Computed values

With Boltzmann equation in r2SCAN, with As's mass set to 209, we obtain for W2SbAs3O12 (Pm) (temperature: 300, mass of: As, mass: 209.0) a Tr(κph)/3 at T = 300 K from the phonon Boltzmann equation at the r2SCAN level, with one atomic species assigned a different mass of 5.02 W m-1 K-1, a largest principal value of the r2SCAN BTE lattice thermal conductivity tensor at 300 K with the mass of one element artificially altered of 6.94 W m-1 K-1, a smallest principal component of the lattice thermal conductivity tensor at 300 K from the Boltzmann transport equation with r²SCAN and a modified mass for one element of 3.97 W m-1 K-1, a r2SCAN-BTE phonon thermal conductivity anisotropy factor (highest/lowest direction) at 300 K after changing the atomic mass of one element of 1.75, an orientationally averaged lattice thermal conductivity κl at 300 K with monoisotopic elements and mass substitution on one species (Peierls–Boltzmann equation, r2SCAN) of 5.02 W m-1 K-1 and a mean phonon Γ/ω at 300 K (r2SCAN BTE, atomic mass of one species altered) of 1.75 %.
Calculations on Ca3BO3P (P6_3/mmc) (temperature: 300, mass of: Ca, mass: 87.6) with Boltzmann equation in r2SCAN, with Ca's mass set to 87.6 yield a Tr(κph)/3 at T = 300 K from the phonon Boltzmann equation at the r2SCAN level, with one atomic species assigned a different mass of 2.64 W m-1 K-1, a largest principal value of the r2SCAN BTE lattice thermal conductivity tensor at 300 K with the mass of one element artificially altered of 3.03 W m-1 K-1, a smallest principal component of the lattice thermal conductivity tensor at 300 K from the Boltzmann transport equation with r²SCAN and a modified mass for one element of 2.45 W m-1 K-1, a r2SCAN-BTE phonon thermal conductivity anisotropy factor (highest/lowest direction) at 300 K after changing the atomic mass of one element of 1.24, an orientationally averaged lattice thermal conductivity κl at 300 K with monoisotopic elements and mass substitution on one species (Peierls–Boltzmann equation, r2SCAN) of 2.71 W m-1 K-1 and a mean phonon Γ/ω at 300 K (r2SCAN BTE, atomic mass of one species altered) of 3.32 %.
Calculations on Zn3SeS2 (Cc) (temperature: 300, mass of: S, mass: 79.0) with Boltzmann equation in r2SCAN, with S's mass set to 79 yield a Tr(κph)/3 at T = 300 K from the phonon Boltzmann equation at the r2SCAN level, with one atomic species assigned a different mass of 18.92 W m-1 K-1, a largest principal value of the r2SCAN BTE lattice thermal conductivity tensor at 300 K with the mass of one element artificially altered of 19.99 W m-1 K-1, a smallest principal component of the lattice thermal conductivity tensor at 300 K from the Boltzmann transport equation with r²SCAN and a modified mass for one element of 18.00 W m-1 K-1, a r2SCAN-BTE phonon thermal conductivity anisotropy factor (highest/lowest direction) at 300 K after changing the atomic mass of one element of 1.11, an orientationally averaged lattice thermal conductivity κl at 300 K with monoisotopic elements and mass substitution on one species (Peierls–Boltzmann equation, r2SCAN) of 19.82 W m-1 K-1 and a mean phonon Γ/ω at 300 K (r2SCAN BTE, atomic mass of one species altered) of 0.77 %.
Calculations on chalcopyrite lithium aluminum telluride (temperature: 300, mass of: Li, mass: 107.9) with Boltzmann equation in r2SCAN+rVV10, with Li's mass set to 107.9 yield a Tr(κph)/3 at T = 300 K from the phonon Boltzmann equation at the r2SCAN level, with one atomic species assigned a different mass of 2.78 W m-1 K-1, a largest principal value of the r2SCAN BTE lattice thermal conductivity tensor at 300 K with the mass of one element artificially altered of 3.03 W m-1 K-1, a smallest principal component of the lattice thermal conductivity tensor at 300 K from the Boltzmann transport equation with r²SCAN and a modified mass for one element of 2.65 W m-1 K-1, a r2SCAN-BTE phonon thermal conductivity anisotropy factor (highest/lowest direction) at 300 K after changing the atomic mass of one element of 1.14, an orientationally averaged lattice thermal conductivity κl at 300 K with monoisotopic elements and mass substitution on one species (Peierls–Boltzmann equation, r2SCAN) of 2.83 W m-1 K-1 and a mean phonon Γ/ω at 300 K (r2SCAN BTE, atomic mass of one species altered) of 1.47 %.
With Boltzmann equation in r2SCAN+rVV10, with Cd's mass set to 200.6, we obtain for Sn2ZnCdAs4 (I-4) (temperature: 300, mass of: Cd, mass: 200.6) a Tr(κph)/3 at T = 300 K from the phonon Boltzmann equation at the r2SCAN level, with one atomic species assigned a different mass of 7.71 W m-1 K-1, a largest principal value of the r2SCAN BTE lattice thermal conductivity tensor at 300 K with the mass of one element artificially altered of 7.84 W m-1 K-1, a smallest principal component of the lattice thermal conductivity tensor at 300 K from the Boltzmann transport equation with r²SCAN and a modified mass for one element of 7.44 W m-1 K-1, a r2SCAN-BTE phonon thermal conductivity anisotropy factor (highest/lowest direction) at 300 K after changing the atomic mass of one element of 1.05, an orientationally averaged lattice thermal conductivity κl at 300 K with monoisotopic elements and mass substitution on one species (Peierls–Boltzmann equation, r2SCAN) of 7.90 W m-1 K-1 and a mean phonon Γ/ω at 300 K (r2SCAN BTE, atomic mass of one species altered) of 1.03 %.
With Boltzmann equation in r2SCAN+rVV10, with S's mass set to 128, we obtain for IrBiS (P2_13) (temperature: 300, mass of: S, mass: 128.0) a Tr(κph)/3 at T = 300 K from the phonon Boltzmann equation at the r2SCAN level, with one atomic species assigned a different mass of 9.89 W m-1 K-1, a largest principal value of the r2SCAN BTE lattice thermal conductivity tensor at 300 K with the mass of one element artificially altered of 9.89 W m-1 K-1, a smallest principal component of the lattice thermal conductivity tensor at 300 K from the Boltzmann transport equation with r²SCAN and a modified mass for one element of 9.89 W m-1 K-1, a r2SCAN-BTE phonon thermal conductivity anisotropy factor (highest/lowest direction) at 300 K after changing the atomic mass of one element of 1.00, an orientationally averaged lattice thermal conductivity κl at 300 K with monoisotopic elements and mass substitution on one species (Peierls–Boltzmann equation, r2SCAN) of 10.01 W m-1 K-1 and a mean phonon Γ/ω at 300 K (r2SCAN BTE, atomic mass of one species altered) of 0.32 %.
With Boltzmann equation in r2SCAN, with Cd's mass set to 65.4, we obtain for Zn2Cd2TeSe3 (C2) (temperature: 300, mass of: Cd, mass: 65.4) a Tr(κph)/3 at T = 300 K from the phonon Boltzmann equation at the r2SCAN level, with one atomic species assigned a different mass of 6.78 W m-1 K-1, a largest principal value of the r2SCAN BTE lattice thermal conductivity tensor at 300 K with the mass of one element artificially altered of 6.95 W m-1 K-1, a smallest principal component of the lattice thermal conductivity tensor at 300 K from the Boltzmann transport equation with r²SCAN and a modified mass for one element of 6.66 W m-1 K-1, a r2SCAN-BTE phonon thermal conductivity anisotropy factor (highest/lowest direction) at 300 K after changing the atomic mass of one element of 1.04, an orientationally averaged lattice thermal conductivity κl at 300 K with monoisotopic elements and mass substitution on one species (Peierls–Boltzmann equation, r2SCAN) of 6.91 W m-1 K-1 and a mean phonon Γ/ω at 300 K (r2SCAN BTE, atomic mass of one species altered) of 1.43 %.
With Boltzmann equation in r2SCAN, with Si's mass set to 72.6, we obtain for CdBeSi2As4 (I-4) (temperature: 300, mass of: Si, mass: 72.6) a Tr(κph)/3 at T = 300 K from the phonon Boltzmann equation at the r2SCAN level, with one atomic species assigned a different mass of 16.95 W m-1 K-1, a largest principal value of the r2SCAN BTE lattice thermal conductivity tensor at 300 K with the mass of one element artificially altered of 18.04 W m-1 K-1, a smallest principal component of the lattice thermal conductivity tensor at 300 K from the Boltzmann transport equation with r²SCAN and a modified mass for one element of 14.78 W m-1 K-1, a r2SCAN-BTE phonon thermal conductivity anisotropy factor (highest/lowest direction) at 300 K after changing the atomic mass of one element of 1.22, an orientationally averaged lattice thermal conductivity κl at 300 K with monoisotopic elements and mass substitution on one species (Peierls–Boltzmann equation, r2SCAN) of 17.44 W m-1 K-1 and a mean phonon Γ/ω at 300 K (r2SCAN BTE, atomic mass of one species altered) of 0.49 %.
With Boltzmann equation in r2SCAN, with Sc's mass set to 114.8, we obtain for Sc2(CN2)3 (R-3c) (temperature: 300, mass of: Sc, mass: 114.8) a Tr(κph)/3 at T = 300 K from the phonon Boltzmann equation at the r2SCAN level, with one atomic species assigned a different mass of 4.45 W m-1 K-1, a largest principal value of the r2SCAN BTE lattice thermal conductivity tensor at 300 K with the mass of one element artificially altered of 5.99 W m-1 K-1, a smallest principal component of the lattice thermal conductivity tensor at 300 K from the Boltzmann transport equation with r²SCAN and a modified mass for one element of 3.69 W m-1 K-1, a r2SCAN-BTE phonon thermal conductivity anisotropy factor (highest/lowest direction) at 300 K after changing the atomic mass of one element of 1.62, an orientationally averaged lattice thermal conductivity κl at 300 K with monoisotopic elements and mass substitution on one species (Peierls–Boltzmann equation, r2SCAN) of 4.45 W m-1 K-1 and a mean phonon Γ/ω at 300 K (r2SCAN BTE, atomic mass of one species altered) of 2.35 %.
With Boltzmann equation in r2SCAN+rVV10, with Ga's mass set to 27, we obtain for Ga4GeSb2Te (I-42m) (temperature: 300, mass of: Ga, mass: 27.0) a Tr(κph)/3 at T = 300 K from the phonon Boltzmann equation at the r2SCAN level, with one atomic species assigned a different mass of 22.29 W m-1 K-1, a largest principal value of the r2SCAN BTE lattice thermal conductivity tensor at 300 K with the mass of one element artificially altered of 23.27 W m-1 K-1, a smallest principal component of the lattice thermal conductivity tensor at 300 K from the Boltzmann transport equation with r²SCAN and a modified mass for one element of 20.33 W m-1 K-1, a r2SCAN-BTE phonon thermal conductivity anisotropy factor (highest/lowest direction) at 300 K after changing the atomic mass of one element of 1.14, an orientationally averaged lattice thermal conductivity κl at 300 K with monoisotopic elements and mass substitution on one species (Peierls–Boltzmann equation, r2SCAN) of 23.10 W m-1 K-1 and a mean phonon Γ/ω at 300 K (r2SCAN BTE, atomic mass of one species altered) of 0.63 %.
With Boltzmann equation in r2SCAN+rVV10, with K's mass set to 87.6, we obtain for MnK2Se2 (Ibam) (temperature: 300, mass of: K, mass: 87.6) (remark: without scattering by spins) a Tr(κph)/3 at T = 300 K from the phonon Boltzmann equation at the r2SCAN level, with one atomic species assigned a different mass of 1.17 W m-1 K-1, a largest principal value of the r2SCAN BTE lattice thermal conductivity tensor at 300 K with the mass of one element artificially altered of 1.74 W m-1 K-1, a smallest principal component of the lattice thermal conductivity tensor at 300 K from the Boltzmann transport equation with r²SCAN and a modified mass for one element of 0.75 W m-1 K-1, a r2SCAN-BTE phonon thermal conductivity anisotropy factor (highest/lowest direction) at 300 K after changing the atomic mass of one element of 2.32, an orientationally averaged lattice thermal conductivity κl at 300 K with monoisotopic elements and mass substitution on one species (Peierls–Boltzmann equation, r2SCAN) of 1.17 W m-1 K-1 and an a-axis lattice thermal conductivity κ_lat at 300 K with mass substitution on one element (r2SCAN, phonon BTE) of 1.02 W m-1 K-1.
With Boltzmann equation in r2SCAN+rVV10, with As's mass set to 31, we obtain for Cd2Ge2As3P (C2) (temperature: 300, mass of: As, mass: 31.0) a Tr(κph)/3 at T = 300 K from the phonon Boltzmann equation at the r2SCAN level, with one atomic species assigned a different mass of 9.08 W m-1 K-1, a largest principal value of the r2SCAN BTE lattice thermal conductivity tensor at 300 K with the mass of one element artificially altered of 9.35 W m-1 K-1, a smallest principal component of the lattice thermal conductivity tensor at 300 K from the Boltzmann transport equation with r²SCAN and a modified mass for one element of 8.54 W m-1 K-1, a r2SCAN-BTE phonon thermal conductivity anisotropy factor (highest/lowest direction) at 300 K after changing the atomic mass of one element of 1.09, an orientationally averaged lattice thermal conductivity κl at 300 K with monoisotopic elements and mass substitution on one species (Peierls–Boltzmann equation, r2SCAN) of 9.38 W m-1 K-1 and a mean phonon Γ/ω at 300 K (r2SCAN BTE, atomic mass of one species altered) of 0.70 %.